Relaxed structures from a DFT study of interstitial Zn at the As core of the 90° Shockley partial in AlAs (F-43m)

They can include metastable forms and reference structures, such as a clean host or a free molecule. Learned potentials proposed many of the starting structures, and made any amorphous part.

The defect in the dipole's cell (Al288As288Zn, charge -3, net moment 1 μB), relaxed in r2SCAN:
577
Lattice="19.6482 -19.728 0.0167 22.0094 19.728 -0.0284 0 0 16.0645" pbc="T T T"
As 20.432 -16.852 0.034
Al 22.728 -16.012 0.033
As 15.667 -13.56 0.019
As 22.627 -13.551 0.024
Al 17.992 -12.741 0.021
Al 24.916 -12.682 0.013
As 10.976 -10.275 0.015
As 17.974 -10.277 0.019
As 24.894 -10.236 0.013
Al 13.315 -9.452 0.008
Al 20.297 -9.451 0.017
As 20.342 -6.99 0.02
As 27.229 -6.983 0.012
Al 15.715 -6.162 0.013
Al 22.665 -6.152 0.015
Al 29.542 -6.189 0.019
Al 8.62 -6.126 0.021
As 8.536 -3.667 0.027
As 15.847 -3.703 0.01
As 22.789 -3.696 0.02
As 29.584 -3.748 0.02
Al 3.86 -2.861 0.018
Al 18.207 -2.879 0.017
Al 25.117 -2.85 0.005
As 18.557 -0.434 0.01
As 25.412 -0.403 0.006
As 38.294 -0.449 0
Al 1.22 0.431 0.028
Al 7.955 0.414 0.044
Al 20.877 0.417 0.006
As 21.167 2.872 0.007
As 35.451 2.862 0.014
As 14.389 3.023 -0.006
Al 23.499 3.707 0.001
Al 37.775 3.705 -0.007
Al 16.673 3.761 0.008
As 16.744 6.202 0.002
As 23.619 6.17 0.001
Al 19.041 7.003 0.004
Al 25.948 6.995 -0.003
As 12.148 9.455 -0.009
As 19.069 9.452 -0.002
As 25.994 9.461 -0.004
Al 14.464 10.222 -0.006
Al 21.376 10.265 -0.009
Al 28.323 10.285 -0.008
As 14.453 12.655 -0.002
As 28.308 12.751 -0.01
Al 23.656 13.562 -0.011
As 23.569 16.019 -0.02
Al 18.921 16.814 -0.021
Al 31.904 -3.052 0.071
As 3.534 -0.41 0.088
Al 13.963 0.623 0.269
As 32.393 -0.642 0.36
Al 11.647 0.619 1.381
As 34.604 -0.61 1.633
As 12.262 -3.585 1.871
Al 39.464 0.447 1.907
As 10.955 2.945 1.935
As 20.121 15.946 1.947
As 16.946 -16.871 2.033
Al 19.268 -16.028 2.047
As 19.152 -13.572 2.033
As 26.063 -13.506 2.004
Al 14.441 -12.805 2.031
Al 21.467 -12.738 2.031
As 14.463 -10.312 2.026
As 21.445 -10.279 2.026
As 28.335 -10.248 2.008
Al 16.796 -9.473 2.03
Al 30.647 -9.477 2.019
Al 9.82 -9.411 2.03
Al 23.755 -9.432 2.025
As 16.85 -6.999 2.035
As 23.795 -6.979 2.024
As 30.64 -7.046 2.028
As 9.845 -6.914 2.027
Al 32.96 -6.334 2.046
Al 19.189 -6.172 2.03
Al 12.194 -6.073 1.963
Al 26.109 -6.146 2.019
As 5.063 -3.668 2.037
As 19.322 -3.709 2.037
As 26.21 -3.694 2.021
Al 35.162 -3.018 1.954
Al 21.664 -2.865 2.027
Al 28.528 -2.873 2.026
Al 14.701 -2.826 2
As 21.956 -0.412 2.033
As 28.725 -0.415 1.983
Al 17.527 0.402 2.047
Al 24.299 0.432 2.008
As 31.66 2.821 2.02
As 4.23 2.877 2.018
As 17.749 2.864 2.014
As 24.639 2.885 2.009
Al 34.086 3.595 1.979
Al 20.052 3.701 2.021
Al 27.004 3.695 1.988
Al 6.489 3.774 1.977
Al 13.222 3.807 1.981
As 34.102 6.09 1.989
As 13.286 6.243 2.008
As 20.167 6.162 2.013
As 27.107 6.169 2.001
Al 8.71 7.041 1.97
Al 15.598 6.993 2.01
Al 22.48 6.992 2.012
Al 29.455 6.972 1.991
As 15.614 9.432 2.007
As 22.525 9.454 2.006
As 29.501 9.459 1.997
Al 17.911 10.253 2.006
Al 24.841 10.289 2.006
As 17.891 12.702 1.994
As 24.828 12.754 2.004
Al 20.194 13.503 1.981
Al 27.147 13.596 2.004
Al 22.384 16.839 1.98
As 22.116 19.303 1.971
As 32.942 -3.926 2.079
Al 7.383 -2.787 2.071
As 15.255 -0.428 2.075
Al 4.699 0.436 2.079
Al 31.019 0.411 2.068
As 7.072 -0.334 2.193
As 11.79 -0.39 3.688
Al 11.209 -2.764 3.94
Al 34.19 0.393 3.91
As 20.441 -16.862 4.045
Al 22.74 -16.018 4.044
As 15.594 -13.709 4.035
As 22.628 -13.559 4.035
Al 17.933 -12.816 4.038
Al 24.927 -12.715 4.027
As 10.975 -10.288 4.036
As 17.946 -10.337 4.032
As 24.898 -10.259 4.028
Al 20.273 -9.482 4.032
Al 13.301 -9.43 4.024
Al 27.204 -9.431 4.02
As 20.333 -7.016 4.032
As 27.223 -6.983 4.028
As 13.334 -6.933 4.004
Al 22.654 -6.161 4.03
Al 29.535 -6.185 4.034
Al 15.691 -6.141 4.04
Al 8.692 -6.014 4.039
As 22.784 -3.704 4.031
As 29.582 -3.735 4.043
As 36.359 -3.723 3.994
As 8.73 -3.496 4.049
Al 3.826 -2.871 4.036
Al 18.176 -2.865 4.041
Al 25.109 -2.857 4.029
As 38.793 -0.577 3.981
As 3.497 -0.417 4.033
As 25.378 -0.404 4.026
Al 1.176 0.416 4.027
Al 27.705 0.436 4.027
As 35.194 2.707 3.997
As 14.309 2.868 3.974
As 21.177 2.872 4.029
As 28.119 2.882 4.023
As 7.56 3.027 4.012
Al 37.662 3.508 4.011
Al 16.61 3.683 4.014
Al 23.508 3.711 4.023
Al 30.503 3.668 4.044
Al 9.859 3.805 3.965
As 16.716 6.141 4.015
As 30.592 6.146 4.019
As 23.632 6.176 4.019
As 9.854 6.25 3.97
Al 32.944 6.941 4.015
Al 12.153 7.041 4.011
Al 19.019 6.972 4.019
Al 25.962 7.006 4.014
As 19.056 9.429 4.013
As 12.155 9.475 4.014
As 26.017 9.48 4.012
Al 14.477 10.224 4.023
Al 21.363 10.257 4.015
Al 28.349 10.322 4.006
As 14.476 12.654 4.033
As 21.339 12.714 4.01
As 28.369 12.81 4.006
Al 16.748 13.532 3.998
Al 23.64 13.554 4.009
As 23.537 16.013 4.004
Al 19.05 16.713 3.996
As 15.794 -3.671 4.051
Al 31.889 -2.96 4.055
As 31.939 -0.489 4.08
As 18.533 -0.419 4.104
Al 14.083 0.392 4.051
Al 20.866 0.418 4.062
Al 8.072 0.633 4.285
Zn 36.684 -0.35 4.78
Al 10.383 0.62 5.399
As 16.934 -16.919 6.044
Al 19.25 -16.046 6.043
As 19.144 -13.586 6.044
As 26.058 -13.508 6.048
Al 14.43 -12.821 6.037
Al 21.46 -12.747 6.041
As 14.459 -10.325 6.022
As 21.438 -10.286 6.04
As 28.337 -10.252 6.024
Al 16.793 -9.486 6.036
Al 30.646 -9.465 6.035
Al 9.82 -9.413 6.043
Al 23.748 -9.436 6.032
As 16.855 -7.014 6.031
As 23.787 -6.981 6.038
As 30.641 -7.034 6.039
As 9.843 -6.917 6.044
Al 32.949 -6.276 6.04
Al 19.191 -6.181 6.038
Al 12.191 -6.075 6.03
Al 26.102 -6.149 6.037
As 5.036 -3.7 6.035
As 19.328 -3.721 6.036
As 26.199 -3.696 6.041
As 12.253 -3.584 6.033
Al 35.178 -3.014 6.038
Al 21.669 -2.874 6.041
Al 7.344 -2.807 6.04
Al 24.308 0.434 6.047
As 4.216 2.881 6.043
As 17.724 2.86 6.031
As 24.634 2.887 6.039
As 10.975 2.957 5.951
Al 34.054 3.55 6.046
Al 13.261 3.745 5.991
Al 20.041 3.69 6.033
Al 26.986 3.711 6.044
Al 6.485 3.771 6.044
As 34.098 6.06 6.026
As 13.283 6.197 6.007
As 20.161 6.153 6.028
As 27.102 6.18 6.031
Al 8.711 7.033 5.988
Al 15.593 6.974 6.022
Al 22.477 6.983 6.028
Al 29.444 6.996 6.032
As 15.617 9.414 6.025
As 22.521 9.444 6.024
As 29.496 9.476 6.022
Al 17.909 10.256 6.017
Al 24.837 10.276 6.021
As 17.889 12.708 6.011
As 24.816 12.738 6.016
Al 20.192 13.513 6.035
Al 27.134 13.572 6.012
Al 22.391 16.836 6.033
As 32.925 -3.86 6.056
Al 28.512 -2.867 6.058
Al 14.661 -2.802 6.078
As 34.806 -0.591 6.104
As 6.783 -0.405 6.11
As 21.989 -0.424 6.05
As 28.73 -0.414 6.057
Al 4.514 0.421 6.081
Al 17.353 0.413 6.098
Al 39.52 0.386 6.107
As 31.637 2.795 6.057
As 20.118 15.958 6.057
As 22.194 19.303 6.074
As 14.969 -0.351 6.204
Al 31.075 0.338 6.184
As 10.24 -0.402 7.689
Al 10.849 -2.786 7.946
As 15.649 -13.599 8.046
Al 24.913 -12.685 8.042
As 17.964 -10.292 8.049
As 24.89 -10.239 8.042
Al 13.311 -9.46 8.034
Al 20.288 -9.46 8.049
Al 27.201 -9.43 8.032
As 13.365 -6.978 8.014
As 27.22 -6.987 8.041
Al 15.713 -6.166 8.041
Al 29.531 -6.191 8.048
As 29.583 -3.757 8.048
As 15.848 -3.706 8.04
As 32.273 -0.541 8.044
As 18.564 -0.436 8.046
As 38.275 -0.443 8.033
As 35.407 2.798 8.007
As 7.624 2.889 8.023
As 21.171 2.87 8.046
As 14.39 3.023 8.026
Al 37.737 3.655 8.022
Al 9.876 3.788 7.965
Al 16.675 3.76 8.041
As 30.595 6.149 8.044
As 9.847 6.232 7.992
As 16.746 6.201 8.038
As 23.622 6.167 8.042
Al 32.949 6.939 8.04
Al 12.152 7.013 8.015
Al 19.042 7.007 8.034
Al 25.952 6.989 8.048
As 12.148 9.452 8.02
As 19.067 9.458 8.029
As 25.995 9.456 8.036
Al 14.463 10.22 8.026
Al 21.375 10.267 8.036
Al 28.323 10.281 8.039
As 14.453 12.649 8.023
As 21.355 12.717 8.042
As 28.308 12.749 8.029
Al 16.733 13.5 8.028
Al 23.655 13.558 8.032
As 23.567 16.014 8.038
Al 18.912 16.826 8.029
As 20.43 -16.857 8.061
Al 22.725 -16.015 8.061
As 22.624 -13.555 8.05
Al 17.972 -12.76 8.053
As 10.975 -10.287 8.054
As 20.335 -6.998 8.051
Al 22.658 -6.157 8.05
Al 8.619 -6.126 8.055
As 36.315 -3.791 8.053
As 8.534 -3.667 8.061
As 22.781 -3.7 8.056
Al 3.858 -2.865 8.063
Al 18.209 -2.881 8.051
Al 25.109 -2.857 8.058
Al 31.866 -2.907 8.061
As 3.539 -0.413 8.146
As 25.372 -0.404 8.069
Al 1.227 0.429 8.124
Al 7.953 0.413 8.079
Al 20.886 0.415 8.053
Al 27.702 0.426 8.088
Al 35.879 0.353 8.109
As 28.126 2.877 8.057
Al 23.503 3.703 8.055
Al 30.516 3.668 8.07
Al 13.964 0.624 8.3
Al 11.647 0.619 9.411
As 12.264 -3.586 9.901
As 26.063 -13.505 10.033
As 28.337 -10.246 10.036
Al 30.65 -9.469 10.045
As 30.647 -7.039 10.05
Al 32.957 -6.274 10.044
Al 12.196 -6.074 9.991
As 32.947 -3.871 10.036
Al 14.702 -2.826 10.03
Al 31.176 0.327 9.981
Al 39.381 0.41 10.035
As 31.72 2.78 10.038
As 4.229 2.879 10.049
As 10.955 2.944 9.967
As 17.748 2.864 10.048
Al 34.154 3.524 10.034
Al 6.487 3.776 10.008
Al 13.222 3.808 10.012
As 34.13 6.05 10.031
As 13.285 6.244 10.04
As 20.165 6.163 10.044
Al 8.711 7.044 9.999
Al 15.596 6.997 10.043
Al 22.478 6.992 10.05
As 15.612 9.437 10.042
As 22.526 9.452 10.045
As 29.504 9.456 10.048
Al 17.91 10.256 10.04
Al 24.84 10.29 10.044
As 17.885 12.702 10.039
As 24.83 12.753 10.043
Al 20.173 13.544 10.035
Al 27.148 13.596 10.042
As 20.081 15.998 10.031
Al 22.36 16.846 10.031
As 22.059 19.302 10.04
As 16.958 -16.864 10.053
Al 19.266 -16.024 10.065
As 19.161 -13.564 10.058
Al 14.45 -12.793 10.058
Al 21.472 -12.733 10.058
As 14.467 -10.301 10.051
As 21.449 -10.274 10.055
Al 16.801 -9.463 10.059
Al 9.823 -9.412 10.066
Al 23.758 -9.43 10.056
As 16.853 -6.991 10.064
As 23.797 -6.976 10.056
As 9.847 -6.914 10.058
Al 19.193 -6.167 10.062
Al 26.112 -6.144 10.052
As 5.066 -3.668 10.077
As 19.326 -3.705 10.072
As 26.218 -3.693 10.06
Al 21.67 -2.862 10.07
Al 28.54 -2.868 10.058
Al 35.176 -2.918 10.059
Al 7.385 -2.786 10.106
As 34.818 -0.524 10.098
As 15.255 -0.427 10.106
As 21.967 -0.41 10.085
As 28.809 -0.419 10.075
Al 4.707 0.439 10.126
Al 17.527 0.403 10.079
Al 24.316 0.427 10.099
As 24.646 2.881 10.067
Al 20.05 3.702 10.055
Al 27.013 3.688 10.089
As 27.111 6.164 10.059
Al 29.46 6.967 10.072
As 7.077 -0.333 10.231
As 11.79 -0.39 11.717
As 32.171 -0.63 11.95
Al 13.307 -9.42 12.05
Al 27.202 -9.438 12.049
As 13.337 -6.925 12.033
Al 31.869 -3.011 12.043
Al 11.211 -2.765 11.971
Al 35.989 0.367 11.981
As 35.462 2.821 12.031
As 14.307 2.868 12.006
As 7.558 3.029 12.044
Al 16.607 3.686 12.045
Al 37.77 3.685 12.032
Al 9.858 3.807 11.996
As 16.712 6.144 12.047
As 9.852 6.252 12.001
Al 32.971 6.937 12.036
Al 12.15 7.044 12.043
Al 19.016 6.972 12.05
As 19.055 9.427 12.044
As 12.149 9.477 12.045
As 26.019 9.483 12.047
Al 14.465 10.241 12.049
Al 21.357 10.266 12.046
Al 28.35 10.326 12.046
As 14.452 12.672 12.047
As 21.334 12.725 12.041
As 28.373 12.812 12.041
Al 16.733 13.52 12.046
Al 23.636 13.56 12.042
As 23.535 16.018 12.039
Al 18.92 16.842 12.035
As 20.439 -16.85 12.073
Al 22.739 -16.013 12.074
As 15.674 -13.574 12.062
As 22.63 -13.554 12.065
Al 17.993 -12.743 12.066
Al 24.927 -12.715 12.058
As 10.984 -10.289 12.064
As 17.978 -10.28 12.063
As 24.897 -10.261 12.059
Al 20.3 -9.451 12.064
As 20.35 -6.991 12.064
As 27.219 -6.996 12.058
Al 29.529 -6.201 12.057
Al 15.695 -6.134 12.07
Al 22.671 -6.147 12.065
Al 8.696 -6.012 12.07
As 29.564 -3.772 12.072
As 36.317 -3.769 12.058
As 15.795 -3.666 12.083
As 22.805 -3.692 12.068
As 8.735 -3.496 12.081
Al 3.823 -2.864 12.069
Al 18.177 -2.862 12.074
Al 25.135 -2.846 12.077
As 3.483 -0.411 12.068
As 18.528 -0.416 12.138
As 25.469 -0.403 12.086
As 38.336 -0.428 12.058
Al 1.157 0.424 12.063
Al 14.082 0.392 12.081
Al 20.86 0.42 12.1
As 28.192 2.839 12.085
As 21.173 2.874 12.064
Al 30.609 3.573 12.081
Al 23.505 3.711 12.067
As 30.634 6.085 12.071
As 23.629 6.176 12.055
Al 25.958 7.011 12.055
Al 27.866 0.363 12.184
Al 8.082 0.638 12.317
Al 10.389 0.624 13.432
Al 35.17 -2.896 14.039
As 34.965 -0.434 14.002
As 10.976 2.961 13.983
Al 34.247 3.646 14.041
Al 13.261 3.748 14.024
As 34.173 6.131 14.046
As 13.282 6.2 14.039
Al 8.713 7.038 14.021
Al 29.459 6.977 14.047
As 22.52 9.445 14.048
As 29.504 9.464 14.049
As 17.893 12.69 14.042
As 24.819 12.742 14.043
Al 20.178 13.545 14.047
Al 27.135 13.577 14.04
As 20.089 16.004 14.04
Al 22.369 16.855 14.05
As 16.961 -16.855 14.081
Al 19.273 -16.023 14.083
As 19.165 -13.56 14.077
As 26.06 -13.504 14.082
Al 14.486 -12.747 14.065
Al 21.477 -12.733 14.076
As 14.482 -10.27 14.057
As 21.451 -10.272 14.073
As 28.341 -10.247 14.057
Al 16.816 -9.453 14.069
Al 30.651 -9.455 14.069
Al 9.823 -9.411 14.067
Al 23.759 -9.428 14.065
As 16.866 -6.989 14.065
As 23.8 -6.975 14.072
As 30.652 -7.022 14.072
As 9.845 -6.915 14.074
Al 32.963 -6.257 14.074
Al 19.203 -6.166 14.071
Al 12.193 -6.074 14.063
Al 26.116 -6.143 14.068
As 32.943 -3.832 14.08
As 5.041 -3.696 14.061
As 19.335 -3.709 14.069
As 26.234 -3.698 14.078
As 12.253 -3.584 14.066
Al 21.677 -2.866 14.072
Al 7.349 -2.805 14.069
Al 14.66 -2.801 14.111
Al 28.54 -2.804 14.074
As 6.79 -0.403 14.137
As 21.998 -0.418 14.078
As 29.117 -0.448 14.107
Al 32.569 0.342 14.114
Al 4.524 0.427 14.102
Al 17.345 0.414 14.129
Al 24.325 0.427 14.064
Al 39.406 0.422 14.062
As 31.91 2.769 14.085
As 4.215 2.886 14.074
As 17.718 2.861 14.063
As 24.65 2.885 14.066
Al 20.033 3.692 14.063
Al 27.015 3.704 14.057
Al 6.484 3.776 14.077
As 20.156 6.154 14.059
As 27.11 6.177 14.057
Al 15.589 6.981 14.053
Al 22.471 6.985 14.056
As 15.611 9.424 14.051
Al 17.911 10.245 14.051
Al 24.834 10.281 14.05
As 22.1 19.317 14.069
As 14.963 -0.351 14.236
As 10.242 -0.401 15.72
Al 27.78 0.375 15.946
As 36.318 -3.791 16.026
Al 10.851 -2.785 15.979
Al 35.985 0.437 15.979
As 28.163 2.847 16.048
Al 30.566 3.609 16.028
Al 9.877 3.79 15.998
As 30.617 6.109 16.042
As 9.847 6.234 16.026
Al 12.153 7.015 16.049
Al 32.954 6.957 16.04
As 21.358 12.716 16.04
Al 16.738 13.493 16.042
Al 27.206 -9.427 16.066
As 13.366 -6.972 16.052
As 7.625 2.891 16.055
